DFT results

With r2SCAN+rVV10, we obtain for Sc<sub>3</sub>La<sub>3</sub>As<sub>2</sub>S [Cm, #8] (remark: doubtful: the cell and its end members may not have kept one structure) an energy of mixing from Sc6As2S and La6As2S in the C2/m structure of 28.57 meV/atom.